Computed values

According to DFT (PBEsol), neutral $\mathrm{V_{Si}}$ (next to 4 Ge) in Si$_{2}$CGe (Pmm2) (32-atom cell, from the pure elements) (remark: doubtful) has a defect formation energy of 0.08 eV.

According to HSE06@PBE, a sheet of Ga4Se3S (Cm) (4 layers) has a calculated minimum vertical band gap of 2.084 eV.

At the DFT (PBE) level, the (010) HfZrTiN$_{3}$ surface (Imm2) (4.5 Å film) shows a work function of 2.70 eV.

According to DFT (PBEsol), the (11-20) surface of δ-AuSn (P63/mmc) (6.5 Å film) has a work function of 4.43 eV.